{"compound": "low-density amorphous InGaZnO4 (5.53 g/cm³)", "system": "Zn atom (bonded to 4 O; 3.67 Å from the defect) at an O vacancy (charge +2; the missing O was bonded to 2 In and 1 Zn; nearest metals In at 2.2 Å, In at 2.4 Å, Zn at 2.6 Å, Zn at 3.7 Å and Zn at 3.7 Å)", "method": "LAK on r2SCAN geometries", "remark": "such values missed their lab check; a learned potential made the glass", "zinc-67 quadrupolar coupling C_Q [MHz]": -21.3}